When ZrNTe [R-3m, No. 166] is calculated with r2SCAN, the ρ_calc is 6.03 g cm⁻³, the ΔE vs. competing phases is 52 meV/atom, the cohesive energy (E_coh) is 5.57 eV per atom and the N(E_F) is 0.41 per eV per atom.

When manganese disulphide [R-3m, No. 166] is calculated with r2SCAN, the ρ_calc is 3.08 g cm⁻³, the ΔE vs. competing phases is 8 meV/atom and the cohesive energy (E_coh) is 3.82 eV per atom. When MnS2 (hauerite (pyrite type), Pa-3) is measured, the density is 3.463 g/cm³ (natural mineral, specific gravity).

We ran r2SCAN on NaMn3Nb4O12 [Im-3] and found that its ρ_calc is 5.43 g cm⁻³, its cohesive energy (E_coh) is 6.01 eV per atom and its N(E_F) is 0.29 per eV per atom.

When PH4F [R3m] is calculated with r²SCAN+D4, the ρ_calc is 1.33 g cm⁻³.